{"compound": "triclinic C5H11Cl3GaN", "space_group": "P-1", "method": "r²SCAN+SOC", "r2SCAN gap with the coupling [eV]": 5.72}
{"compound": "orthorhombic Bi3AsS6", "space_group": "Cmc2_1", "method": "r²SCAN+rVV10", "hole mass (along b) [m_e]": 0.82, "hole mass (along c) [m_e]": 1.8, "hole mass (along a) [m_e]": 3.2}